We ran PBEsol on a neutral selenium self-interstitial in HfSiSe (Pmmn) (24-atom supercell at -1% (100) epitaxial strain) and found that its maximum atomic displacement in the host lattice is 1.969 Å.
We ran r²SCAN+D3(BJ) on an atomically thin sheet of ordered W₀.₅Mo₀.₅SSe (Cm) (2L) (remark: doubtful) and found that its IP is 5.39 eV.
We ran PBE on B substituting for O in spinel LiTi2O4 (Fd-3m) (12.5% B) and found that its density of states within about 0.4 eV of the Fermi energy is 0.328 states/eV per atom.
When InGaAlN₃ (P2₁) is calculated with r2SCAN, the calculated E_g (direct) is 2.135 eV.